formula, space group, case, functional, result
Co3Cu3Cd2N2, No. 115, +1.6% biaxial strain parallel to (001), PBEsol, electronic DOS in a window of about ±0.2 eV centered on the Fermi energy 0.420 states/eV per atom; spin polarisation near the Fermi level -13.30 %; highest spin moment of any atom 0.902 μB; total energy per atom referenced to zero strain 5.336 meV atom⁻¹; mean in-plane stress (negative in compression) 4.648 GPa
LiCr2InF8, No. 97, +2.4% biaxial strain parallel to (001), PBEsol, magnetic moment 0.7 μB per atom